{"formula": "Ru(C6H6)(chd) adsorbed on Al-terminated RuAl(100) precovered with 4.3 C2H5 per nm²", "case": "1.61 nm² cell, chd: 1,3-cyclohexadiene", "xc": "rev-vdW-DF2", "net Bader charge on the adsorbate [e]": -0.02, "work function change on adsorption [eV]": -0.16, "highest harmonic wavenumber of the adsorbate [cm-1]": 3099}
{"formula": "OCHCC(O)O/Ir(100)", "xc": "rev-vdW-DF2", "net Bader charge on the adsorbate [e]": -1.14, "work function change on adsorption (one adsorbate per 1.19 nm²) [eV]": 0.19, "highest harmonic wavenumber of the adsorbate [cm-1]": 3045}
{"formula": "CH2OH adsorbed on the (10-15) surface of ruthenium precovered with 1.2 dmpd per nm²", "case": "1.69 nm² cell, dmpd: 2,4-dimethylpentadienyl", "xc": "rev-vdW-DF2", "net Bader charge on the adsorbate [e]": -0.24, "work function change on adsorption [eV]": -0.04, "highest harmonic wavenumber of the adsorbate [cm-1]": 3274}
{"formula": "atomic Cl adsorbed on Al/Ni-terminated NiAl(110) precovered with 12.8 Al per nm²", "case": "0.94 nm² cell", "xc": "rev-vdW-DF2", "remark": "the surface itself rearranges", "net Bader charge on the adsorbate [e]": -0.82, "work function change on adsorption [eV]": 0.78, "highest harmonic wavenumber of the adsorbate [cm-1]": 317}
{"formula": "Si2H6 on Si-terminated Mo3Si(110) with 17.7 F atoms per nm² preadsorbed", "case": "simulation cell of 1.35 nm² in the surface plane", "xc": "rev-vdW-DF2", "remark": "the surface itself rearranges; it may split as it lands", "net Bader charge on the adsorbate [e]": 0.04, "work function change on adsorption [eV]": -0.04, "highest harmonic wavenumber of the adsorbate [cm-1]": 2173}
{"formula": "RuCp2 adsorbed on AlN(10-10), with one NH2 on each top Al and one H on each top N", "case": "molecular adsorbate, areal density 1.08 nm⁻²", "xc": "r2SCAN+rVV10", "net Bader charge on the adsorbate [e]": -0.01, "vacuum level shift on adsorption [eV]": -0.12}
{"formula": "O2 on bare TiO2 anatase (001)", "case": "molecular adsorbate, areal density 0.78 nm⁻²", "xc": "r2SCAN+rVV10", "remark": "the real surface's reconstruction is left out; the surface is metastable, as it has a lower form", "net Bader charge on the adsorbate [e]": -0.02, "vacuum level shift on adsorption [eV]": -0.09, "magnitude of the adsorbate's Hirshfeld spin moment [μB]": 1.94}
{"formula": "PH3 adsorbed on Ge(111), with one H on each top Ge atom", "case": "coverage 0.80 per nm², intact", "xc": "r2SCAN+rVV10", "net Bader charge on the adsorbate [e]": 0.00, "vacuum level shift on adsorption [eV]": -0.11}
{"formula": "CHCCHC on θ-CuAl2(101), Al/Cu termination", "xc": "rev-vdW-DF2", "net Bader charge on the adsorbate [e]": -3.70, "work function change on adsorption (one adsorbate per 1.41 nm²) [eV]": -0.22, "highest harmonic wavenumber of the adsorbate [cm-1]": 2970}
{"formula": "NH2 adsorbed on Rh(111) precovered with 9.9 CO per nm²", "case": "1.01 nm² cell", "xc": "rev-vdW-DF2", "net Bader charge on the adsorbate [e]": -0.12, "work function change on adsorption [eV]": -0.38, "highest harmonic wavenumber of the adsorbate [cm-1]": 3387}
{"formula": "PF adsorbate on Ni2Al3(10-11), Al-terminated", "xc": "rev-vdW-DF2", "net Bader charge on the adsorbate [e]": -1.57, "work function change on adsorption (one adsorbate per 1.21 nm²) [eV]": 0.45, "highest harmonic wavenumber of the adsorbate [cm-1]": 665}
{"formula": "CoAl(110) slab, Al/Co-terminated, with adsorbed atomic C", "xc": "rev-vdW-DF2", "net Bader charge on the adsorbate [e]": -1.66, "work function change on adsorption (one adsorbate per 0.91 nm²) [eV]": 0.01, "highest harmonic wavenumber of the adsorbate [cm-1]": 869}